DFT results

When PbGeSTe (space group Cm) is calculated with PBEsol, the electron band mass is 0.26 mₑ.
When In3AlAs2Sb2 (space group Cmm2) (uniaxial [010] strain of -1%) is calculated with r2SCAN, the calculated energy band gap is 0.3 eV.
We ran SCAN on PtPdNi2Si2 (space group P4mm) and found that its density of electronic states g(E) within roughly 0.2 eV on either side of the Fermi level is 0.162 states/eV per atom.
We ran HSE06 on AlInGaBSbAs3 (space group Pm) and found that its hole effective mass (harmonic mean over directions) is 0.172 mₑ and its alloy formation enthalpy from the Pm parent compounds AlInGaBAs4 and AlInGaBSb4 is -10.7 meV atom⁻¹.
When ZrAu (space group Cmcm) (at the lattice parameters of ZrRh) is calculated with vdW-DF2, the density of electronic states g(E) within roughly 0.2 eV on either side of the Fermi level is 1.085 states/eV per atom and the average electron speed at the Fermi level is 2.572 10⁵ m/s.
We ran PBEsol on KSrRhF6 (space group P312) (remark: doubtful) and found that its electron band mass is 4.12 mₑ.
When MgCd2Se3 (space group P-3m1) is calculated with HSE06, the calculated smallest direct gap is 1.683 eV.
When Li3MgSc4Pt4 (space group P-1) is calculated with PBEsol, the bulk modulus B_0 is 98 GPa.
We ran rVV10 on Zr2SSe2Te (space group P3m1) and found that its density of electronic states g(E) within roughly 0.2 eV on either side of the Fermi level is 0.209 states/eV per atom.
When ordered LaSn0.5Ge0.5 (space group Pm) is calculated with SevenNet-l3i5 (machine-learned potential), the highest Gamma-point phonon wavenumber of the calculated cell is 145.0 cm-1 and the alloy formation enthalpy from the Cmcm parent compounds LaSn and LaGe is 20.87 meV atom⁻¹.
We ran HSE06 on Cs4SnPbSb4 (space group I222) and found that its average distance from Pb to its 4 nearest neighbors is 2.920 Å.
We ran HSE06 on CdPtH6 (space group R-3) and found that its formation energy is 0.0 eV/atom.
When TiMnCoSn (space group F-43m) ((001) biaxial strain, ε = +3%) is calculated with PBEsol (remark: without LO-TO splitting), the ω_max(Γ) is 263 cm-1.
We ran rVV10 on Bi3SbSe2Te4 (space group R3m) and found that its lowest optical-branch frequency at the BZ center (negative for an imaginary mode) is 18.59 cm-1.
Measurements on unstrained Ti3Au (A15, Pm-3n) find a band gap of 0 eV (a metal, no gap). When Ti3Au (space group P4/mmm) ((001) biaxial strain, ε = +1%) is calculated with HSE06, the calculated energy band gap is 0.0 eV.
When Sr3Cu2Mg2P4 (space group P-3m1) is calculated with OFR2, the formation energy is -1.0 eV/atom.
When Cr3S2 (space group I4/mmm) is calculated with HSE06+D3(BJ), the formation energy is 0.2 eV/atom.
When AlRuGa (space group Cmcm) is calculated with PBEsol, the formation energy is -0.5 eV/atom.
When Rb2TaNbO6 (space group R3m) (at the lattice parameters of K2TaNbO6) is calculated with PBEsol, the mean nearest-neighbour distance is 2.114 Å and the avg. NN distance at the Rb site (12 neighbors) is 2.824 Å.
We ran HSE03 on Rb3YI6 (space group R-3) and found that its calculated energy band gap is 4.4 eV.
We ran r2SCAN on TiPd3Si8 (space group Pm-3m) (remark: without LO-TO splitting) and found that its ω_max(Γ) is 376 cm-1.
When HfNi2B2 (space group I4/mmm) is calculated with PBEsol, the lowest optical-branch frequency at the BZ center (negative for an imaginary mode) is 162.2 cm-1, the e-ph resistivity at room temperature (I ∥ ab) is 19.57 μΩ-cm, the c-axis electron-phonon resistivity at room temperature is 7.695 μΩ-cm, the λ_ep is 0.297 and the electron mean free path at room temperature is 9.105 nm.
We ran HSE06 on ordered AgBr0.2I0.8 (space group I4/mmm) ((110) biaxial strain, ε = +1%) and found that its calculated smallest direct gap is 3.234 eV.
We ran r2SCAN on Sr2PdLiN (space group P4/mmm) and found that its volume per atom is 21 Å3/atom.